Simulation summary

formula & symmetry & system & functional & remark & result \\
\hline
Rh$_{4}$Al (110) surface & I4/m, no. 87 & film thickness 4.2 Å & HISS & - & density of electronic states g(E) within roughly 0.2 eV on either side of the Fermi level 0.543 states/eV per atom \\
Ni$_{4}$Si & I4/m, no. 87 & - & HSE12s & - & density of electronic states g(E) within roughly 0.4 eV on either side of the Fermi level 0.632 states/eV per atom \\
BaMgAl$_{2}$Si & Imm2, no. 44 & V$_{\mathrm{Al}}^{0}$ defect (4-fold site), relative to the pure elements, supercell of 25 atoms & PET-MAD-S 1.6 (machine-learned potential) & - & formation energy E$_{f}$ 1.19 eV \\
ZrBrCl & P21/m & sheet, 1 layer & rVV10 & - & E$_{f}$ -1.61 eV per atom \\
Ba2CaScTi2O9 & P-3m1 & - & SevenNet-0 (machine-learned potential) & doubtful: the cell and its end members may not have kept one structure & energy of mixing ΔE$_{mix}$ (reference states: Ba$_{3}$ScTi$_{2}$O$_{9}$ and Ca$_{3}$ScTi$_{2}$O$_{9}$, both in space group P$\bar{3}$m1) 8.146 meV/atom \\
KLiCu2Cl4 & I222 & - & DFT-LDA & - & calculated smallest direct gap 3.012 eV \\
Ti$_{3}$CN$_{2}$ & P2$_{1}$/m, no. 11 & Ge$_{\mathrm{C}}$ defect, substitution level 1/4 & GGA-PBEsol & - & substitution energy 4.50 eV \\
Ca$_{4}$ZnCdN$_{4}$ & Cmmm, no. 65 & - & vdW-DF-C09 & - & calculated energy band gap 0.28 eV \\
MnAsSe$_{4}$ & C2/m, no. 12 & 2D sheet, 1L & HSE & doubtful & electron work function 5.70 eV \\
Pb7S3SeTe3 & Cm & neutral Pb-on-S antisite (site 3 of 3), 42-atom cell, from the pure elements & r2SCAN+rVV10 & doubtful: it includes the strain energy of another functional's geometry & formation energy E$_{f}$ 3.05 eV \\
Sr4Ca6PdIr3 & P1 & - & PET-MAD-S 1.6 (machine-learned potential) & - & volume per atom 30.0 Å^3/atom \\
NbMoCoAl9 & P312 & neutral Nb-on-Al antisite (site 1 of 4), 36-atom cell, from the pure elements & vdW-DF-C09 & doubtful: it includes the strain energy of another functional's geometry & formation energy E$_{f}$ 0.12 eV \\